First-principles data

InAlO3 (space group R32, no. 155) was studied in GGA-PBEsol, where its elastic constant C13 equals 121.3 GPa, its elastic constant C33 equals 293.7 GPa and its elastic constant C44 equals 82.99 GPa.
Within GGA-PBEsol, Li2TaNbO6 (space group R-3, no. 148) is found to have an elastic constant C13 of 104.8 GPa, an elastic constant C33 of 285.2 GPa, an elastic constant C44 of 111.3 GPa, a Poisson's ratio (Hill average) of 0.227, a longitudinal speed of sound in a polycrystal of 6.832 km/s and a transverse speed of sound in a polycrystal of 4.062 km/s.
Within GGA-PBE, LiAg2 (space group P-3m1, no. 164) is found to have an elastic constant C13 of 33.44 GPa, an elastic constant C33 of 97.40 GPa, an elastic constant C44 of 17.67 GPa, a Poisson's ratio (Hill average) of 0.347, a longitudinal speed of sound in a polycrystal of 3.463 km/s and a transverse speed of sound in a polycrystal of 1.676 km/s.
ZnSiN2 (space group P3m1, no. 156) was studied in GGA-PBEsol, where its elastic constant C13 equals 91.30 GPa, its elastic constant C33 equals 401.7 GPa and its elastic constant C44 equals 73.33 GPa.
ScZnInO4 (space group R3m, no. 160) was studied in GGA-PBEsol, where its elastic constant C13 equals 95.64 GPa, its elastic constant C33 equals 225.4 GPa, its elastic constant C44 equals 52.19 GPa, its Poisson's ratio (Hill average) equals 0.346, its longitudinal speed of sound in a polycrystal equals 6.447 km/s and its transverse speed of sound in a polycrystal equals 3.131 km/s.
Within GGA-PBEsol, Al5P2As3 (space group I-4m2) is found to have an elastic constant C13 of 59.10 GPa, an elastic constant C33 of 114.7 GPa, an elastic constant C44 of 54.15 GPa, a Poisson's ratio (Hill average) of 0.273, a Vickers hardness (empirical estimate) of 6.308 GPa and a longitudinal speed of sound in a polycrystal of 6.466 km/s.
TiMoN2 (space group P-6m2) was studied in GGA-PBE, where its elastic constant C13 equals 173.6 GPa, its elastic constant C33 equals 547.7 GPa and its elastic constant C44 equals 133.6 GPa.
InGaSe2 (space group P63mc) was studied in PBE+D3(BJ), where its elastic constant C13 equals 11.09 GPa, its elastic constant C33 equals 38.23 GPa and its elastic constant C44 equals 8.98 GPa.
MgHgZnTe3 (space group P3m1, no. 156) was studied in r²SCAN, where its elastic constant C13 equals 26.70 GPa, its elastic constant C33 equals 71.94 GPa, its elastic constant C44 equals 13.66 GPa, its Poisson's ratio (Hill average) equals 0.331, its longitudinal speed of sound in a polycrystal equals 3.313 km/s and its transverse speed of sound in a polycrystal equals 1.667 km/s.
MnFeNi (space group P3m1, no. 156) was studied in GGA-PBEsol, where its elastic constant C13 equals 129.8 GPa, its elastic constant C33 equals 549.6 GPa, its elastic constant C44 equals 116.5 GPa, its Poisson's ratio (Hill average) equals 0.280, its longitudinal speed of sound in a polycrystal equals 7.157 km/s and its transverse speed of sound in a polycrystal equals 3.954 km/s.
GaAl4P5 (space group I-4, no. 82) was studied in GGA-PBEsol, where its elastic constant C13 equals 65.26 GPa, its elastic constant C33 equals 129.2 GPa and its elastic constant C44 equals 60.96 GPa.
Y2ScInN4 (space group R-3m, no. 166) was studied in GGA-PBEsol, where its elastic constant C13 equals 94.95 GPa, its elastic constant C33 equals 340.1 GPa, its elastic constant C44 equals 94.31 GPa, its Poisson's ratio (Hill average) equals 0.250, its longitudinal speed of sound in a polycrystal equals 7.215 km/s and its transverse speed of sound in a polycrystal equals 4.167 km/s.
Within GGA-PBEsol, MgIn2TiN4 (space group P-6m2, no. 187) is found to have an elastic constant C13 of 92.35 GPa, an elastic constant C33 of 192.7 GPa, an elastic constant C44 of 82.94 GPa, a Poisson's ratio (Hill average) of 0.351, a longitudinal speed of sound in a polycrystal of 6.236 km/s and a transverse speed of sound in a polycrystal of 2.988 km/s.
MgInAlO4 (space group R3m, no. 160) was studied in GGA-PBEsol, where its elastic constant C13 equals 115.3 GPa, its elastic constant C33 equals 268.0 GPa, its elastic constant C44 equals 70.02 GPa, its Poisson's ratio (Hill average) equals 0.323, its longitudinal speed of sound in a polycrystal equals 7.260 km/s and its transverse speed of sound in a polycrystal equals 3.713 km/s.
ScInO3 (space group R-3) was studied in GGA-PBEsol, where its elastic constant C13 equals 117.5 GPa, its elastic constant C33 equals 234.7 GPa, its elastic constant C44 equals 72.45 GPa, its Poisson's ratio (Hill average) equals 0.320, its longitudinal speed of sound in a polycrystal equals 6.928 km/s and its transverse speed of sound in a polycrystal equals 3.562 km/s.
Within r²SCAN, K2Na3Cl5 (space group I4/mmm, no. 139) is found to have an elastic constant C13 of 8.07 GPa, an elastic constant C33 of 53.18 GPa, an elastic constant C44 of 9.02 GPa, a Poisson's ratio (Hill average) of 0.259, a longitudinal speed of sound in a polycrystal of 4.361 km/s and a transverse speed of sound in a polycrystal of 2.487 km/s.